Calculated properties

wurtzite GaN, Fe-Sc pair (Fe(Ga)–Sc(Ga)), charge 0, spin 5/2, about C1 symmetry, nucleus: Ga with 4 N at 1.94 to 1.96 Å, 3.2 Å from the atom with the most spin by PBEsol on HSE06 geometries (remark: the isotropic part lacks core polarization) => isotropic ⁶⁹Ga hyperfine coupling a 10.4 MHz, axial ⁶⁹Ga hyperfine coupling b (A∥ = a + 2b) 1.42 MHz